Calculated properties

Q: What does DFT (r2SCAN) give for orthorhombic Ca₃Cu₂Zn₃ (Cmcm, #63)?
A: The permittivity at 633 nm (ε1) is -12 and the permittivity at 633 nm (ε2) is 13.

Task: estimate the DFT (r2SCAN) result for tetragonal BaRh₄Si₄ (I4/m, #87).
Answer: permittivity at 633 nm (ε1) -1.5 and permittivity at 633 nm (ε2) 17

Q: What does DFT (r2SCAN) give for tetragonal FeNiPt₆ (P4/mmm, #123)?
A: The permittivity at 633 nm (ε1) is -13 and the permittivity at 633 nm (ε2) is 31.

Task: estimate the DFT (r2SCAN) result for L11 PtAg (R-3m, #166).
Answer: permittivity at 633 nm (ε1) -8.7 and permittivity at 633 nm (ε2) 15

Task: estimate the DFT (r2SCAN) result for L12 Pt₃Ga.
Answer: permittivity at 633 nm (ε1) 16 and permittivity at 633 nm (ε2) 46

Q: What does DFT (r2SCAN) give for orthorhombic Hf₃NiRh₂Ga₂Al (Amm2, #38)?
A: The permittivity at 633 nm (ε1) is 8.0 and the permittivity at 633 nm (ε2) is 22.

Q: What does DFT (r2SCAN) give for orthorhombic BaAu₂Zn (Pnma, #62)?
A: The permittivity at 633 nm (ε1) is -3.5 and the permittivity at 633 nm (ε2) is 16.

Task: estimate the DFT (r2SCAN) result for monoclinic Sc₆Sb₂AsSe₃ (C2/m, #12).
Answer: permittivity at 633 nm (ε1) 5.4 and permittivity at 633 nm (ε2) 8.3

Q: What does DFT (r2SCAN) give for tetragonal BaIr₂B₂ (I4/mmm, #139)?
A: The permittivity at 633 nm (ε1) is 6.7 and the permittivity at 633 nm (ε2) is 8.9.

Q: What does r2SCAN+rVV10 give for monoclinic FeNbTe₂ (P2₁/c, #14)?
A: The permittivity at 633 nm (ε1) is 9.7 and the permittivity at 633 nm (ε2) is 13.

Q: What does DFT (r2SCAN) give for TmCo4B (P6/mmm)?
A: The permittivity at 633 nm (ε1) is -6.0 and the permittivity at 633 nm (ε2) is 24.

Q: What does DFT (r2SCAN) give for tetragonal Ca₂MgNi₄P₃ (P-4m2, #115)?
A: The permittivity at 633 nm (ε1) is -2.3 and the permittivity at 633 nm (ε2) is 13.

Q: What does DFT (r2SCAN) give for Ti2IrGa (Cmmm)?
A: The permittivity at 633 nm (ε1) is 2.9 and the permittivity at 633 nm (ε2) is 23.

Q: What does DFT (r2SCAN) give for orthorhombic TaPdB (Cmcm, #63)?
A: The permittivity at 633 nm (ε1) is 7.4 and the permittivity at 633 nm (ε2) is 22.

Q: What does DFT (r2SCAN) give for orthorhombic ordered Sr₀.₅Ca₀.₅Ge (Pmc2₁, #26)?
A: The permittivity at 633 nm (ε1) is 18 and the permittivity at 633 nm (ε2) is 10.

Q: What does DFT (r2SCAN) give for monoclinic La₂Ni₂Zn (C2/c, #15)?
A: The permittivity at 633 nm (ε1) is -2.9 and the permittivity at 633 nm (ε2) is 22.